Simulation summary

According to DFT (LDA), Cs2CdZrO4 in I-4 has a Voigt–Reuss–Hill shear modulus of 13.25 GPa, an isotropic Young's modulus in the Voigt–Reuss–Hill (VRH) scheme of 36.42 GPa, a single-crystal elastic constant C11 of 98.22 GPa, a single-crystal elastic constant C12 of 38.66 GPa and a single-crystal elastic constant C13 of 44.03 GPa. According to DFT (r2SCAN), TiMnGa in I4mm has a Voigt–Reuss–Hill shear modulus of 91.80 GPa, an isotropic Young's modulus in the Voigt–Reuss–Hill (VRH) scheme of 233.4 GPa, a single-crystal elastic constant C11 of 288.2 GPa, a single-crystal elastic constant C12 of 112.6 GPa and a single-crystal elastic constant C13 of 126.8 GPa. According to PET-MAD-S 1.6+D3(BJ) (machine-learned potential), ScInTe3 in P21/m has a Voigt–Reuss–Hill shear modulus of 13.34 GPa, an isotropic Young's modulus in the Voigt–Reuss–Hill (VRH) scheme of 34.52 GPa, a ν (Hill average) of 0.293, a v_L (polycrystal) of 2.903 km s⁻¹, a transverse wave speed c_T in a polycrystalline solid of 1.570 km s⁻¹ and a Debye temperature from elastic wave velocities of 162.2 K. According to EAM (force field), Ti2Pt3 in C2/m has a Voigt–Reuss–Hill shear modulus of 39.31 GPa, an isotropic Young's modulus in the Voigt–Reuss–Hill (VRH) scheme of 110.4 GPa, a ν (Hill average) of 0.404, a v_L (polycrystal) of 4.129 km s⁻¹, a transverse wave speed c_T in a polycrystalline solid of 1.657 km s⁻¹ and a Debye temperature from elastic wave velocities of 222.7 K. At the DFT-PBEsol level, Cu2In4SbAsTe4 in C222 shows a Voigt–Reuss–Hill shear modulus of 21.26 GPa, an isotropic Young's modulus in the Voigt–Reuss–Hill (VRH) scheme of 55.84 GPa, a ν (Hill average) of 0.314, a v_L (polycrystal) of 3.633 km s⁻¹, a transverse wave speed c_T in a polycrystalline solid of 1.893 km s⁻¹ and a Debye temperature from elastic wave velocities of 202.6 K. According to MACE-MPA-0 (machine-learned potential), K3La3S3Te2Se in Cm has a Voigt–Reuss–Hill shear modulus of 17.43 GPa, an isotropic Young's modulus in the Voigt–Reuss–Hill (VRH) scheme of 43.51 GPa, a max. Γ phonon freq. (computed cell) of 197.6 1/cm, a mixing energy relative to KLaSSe and KLaSTe in the R3m structure of 4.075 meV per atom, a ν (Hill average) of 0.248 and a v_L (polycrystal) of 3.617 km s⁻¹. According to PET-OMAD-S (machine-learned potential), TiPtPd2 in P4/mmm has a Voigt–Reuss–Hill shear modulus of 102.6 GPa, an isotropic Young's modulus in the Voigt–Reuss–Hill (VRH) scheme of 263.3 GPa, a single-crystal elastic constant C11 of 304.6 GPa, a single-crystal elastic constant C12 of 157.6 GPa, a single-crystal elastic constant C13 of 147.1 GPa and a single-crystal elastic constant C33 of 306.5 GPa. At the PET-MAD-S 1.6 (machine-learned potential) level, Pd2CuAl4 in P4/mmm shows a Voigt–Reuss–Hill shear modulus of 52.31 GPa, an isotropic Young's modulus in the Voigt–Reuss–Hill (VRH) scheme of 137.7 GPa, a single-crystal elastic constant C11 of 214.6 GPa, a single-crystal elastic constant C12 of 52.86 GPa, a single-crystal elastic constant C13 of 104.4 GPa and a single-crystal elastic constant C33 of 172.3 GPa. At the DFT-PBEsol level, InAl7N5As2P in Pm shows a Voigt–Reuss–Hill shear modulus of 53.13 GPa, an isotropic Young's modulus in the Voigt–Reuss–Hill (VRH) scheme of 138.3 GPa, a max. Γ phonon freq. (computed cell) of 706.4 1/cm, a mixing energy relative to InAl7N5P3 and InAl7N5As3 in the Pm structure of 8.289 meV per atom, a ν (Hill average) of 0.301 and a calculated Vickers hardness (empirical relation) of 8.023 GPa. According to MACE-MPA-0+D3(BJ) (machine-learned potential), SrNbSbO6 in Cm has a Voigt–Reuss–Hill shear modulus of 44.02 GPa, an isotropic Young's modulus in the Voigt–Reuss–Hill (VRH) scheme of 113.0 GPa, a ν (Hill average) of 0.284, a v_L (polycrystal) of 5.469 km s⁻¹, a transverse wave speed c_T in a polycrystalline solid of 3.006 km s⁻¹ and a Debye temperature from elastic wave velocities of 403.7 K. According to DFT-PBEsol, ZrRuFeSi in F-43m has a Voigt–Reuss–Hill shear modulus of 103.3 GPa, an isotropic Young's modulus in the Voigt–Reuss–Hill (VRH) scheme of 269.3 GPa, a single-crystal elastic constant C11 of 400.6 GPa, a single-crystal elastic constant C12 of 141.9 GPa and a single-crystal elastic constant C44 of 88.83 GPa. At the PET-OMat-S (machine-learned potential) level, V5Cr in P4/mmm (remark: doubtful: the cell is unstable against strain in DFT) shows a Voigt–Reuss–Hill shear modulus of 14.05 GPa, an isotropic Young's modulus in the Voigt–Reuss–Hill (VRH) scheme of 41.08 GPa, a single-crystal elastic constant C11 of 269.1 GPa, a single-crystal elastic constant C12 of 135.1 GPa, a single-crystal elastic constant C13 of 133.3 GPa and a single-crystal elastic constant C33 of 261.3 GPa. According to MACE-MPA-0 (machine-learned potential), Ta4NiIr7 in C2/m has a Voigt–Reuss–Hill shear modulus of 142.2 GPa, an isotropic Young's modulus in the Voigt–Reuss–Hill (VRH) scheme of 371.9 GPa, a max. Γ phonon freq. (computed cell) of 192.9 1/cm, a mixing energy relative to TaIr2 and TaNi2 in the Cmmm structure of -13.12 meV per atom, a ν (Hill average) of 0.308 and a v_L (polycrystal) of 5.139 km s⁻¹. According to PET-MAD-S 1.6 (machine-learned potential), Mo10AlSn in C2/m has a Voigt–Reuss–Hill shear modulus of 72.08 GPa, an isotropic Young's modulus in the Voigt–Reuss–Hill (VRH) scheme of 191.6 GPa, a max. Γ phonon freq. (computed cell) of 322.9 1/cm, a mixing energy relative to Mo5Al and Mo5Sn in the Cmmm structure of 2.220 meV per atom, a ν (Hill average) of 0.329 and a v_L (polycrystal) of 5.429 km s⁻¹. At the DFT-PBEsol level, Sr5ZnO6 in C2/m shows a Voigt–Reuss–Hill shear modulus of 47.17 GPa, an isotropic Young's modulus in the Voigt–Reuss–Hill (VRH) scheme of 119.4 GPa, a ν (Hill average) of 0.266, a v_L (polycrystal) of 5.296 km s⁻¹ and a transverse wave speed c_T in a polycrystalline solid of 2.992 km s⁻¹. According to DFT-PBEsol, Cd6S5Te in Cm has a Voigt–Reuss–Hill shear modulus of 16.69 GPa, an isotropic Young's modulus in the Voigt–Reuss–Hill (VRH) scheme of 45.59 GPa, a ν (Hill average) of 0.365, a v_L (polycrystal) of 3.930 km s⁻¹ and a transverse wave speed c_T in a polycrystalline solid of 1.809 km s⁻¹.